DFT results

1. monoclinic ordered K0.5Rb0.5AlS2 [Pm, no. 6]: LDA average electron effective mass 0.35 m0